{"compound": "ordered Cd0.2Zn0.8S0.6Te0.4(010)", "space_group": "Imm2, No. 44", "system": "film thickness 6.1 Å", "method": "DFT-HSE06", "valence band maximum below the vacuum level [eV]": 5.3}
{"compound": "ordered CuIn0.5Al0.5Se2(100)", "space_group": "I-42m, No. 121", "system": "film thickness 5.7 Å", "method": "vdW-DF2", "valence band maximum below the vacuum level [eV]": 5.2}
{"compound": "AlBaGa(100)", "space_group": "P4/nmm, No. 129", "system": "film thickness 4.4 Å", "method": "PBEsol+D3(BJ)", "valence band maximum below the vacuum level [eV]": 2.8}
{"compound": "Cl6HgK2Mn(110)", "space_group": "P-1, No. 2", "system": "film thickness 7.2 Å", "method": "GAM", "remark": "not the ground state", "valence band maximum below the vacuum level [eV]": 6.5}
{"compound": "Cd2OSe(110)", "space_group": "Cmc2_1, No. 36", "system": "film thickness 7.2 Å", "method": "DFT-HSE06", "remark": "doubtful: the cells may differ in a second way, such as a distortion that only some of them made, so their differences needn't come from the stated change", "valence band maximum below the vacuum level [eV]": 6.4}
{"compound": "GeI2La2", "space_group": "R-3m, No. 166", "system": "two-dimensional (2D) nanosheet, 3-layer slab", "method": "r2SCAN+D3(BJ)-ATM", "valence band maximum below the vacuum level [eV]": 5.1}
{"compound": "AsCsH2(010)", "space_group": "Cm, No. 8", "system": "film thickness 14.8 Å", "method": "DFT-HSE06", "valence band maximum below the vacuum level [eV]": 3.9}
{"compound": "scheelite-type CsTcO4", "space_group": "I41/a", "system": "(001) surface, 3.5 Å film", "method": "DFT-r2SCAN", "valence band maximum below the vacuum level [eV]": 7.8}